Task: estimate the r²SCAN+U result for a (010)-oriented triclinic AgFe2Mo3O12 surface (space group P-1, #2) (terminated by O over O and AgO).
Answer: isotropic surface stress f (tensile positive) 0.2 N/m